## arsenic pentasulfide (Fdd2)
r²SCAN+rVV10, without spin-orbit coupling, over all directions results
electron effective mass: 0.96 m_e

## Sn3(SO4)2(SeO4)4 (P21/c)
r²SCAN+rVV10 results
electron effective mass: 0.56 m_e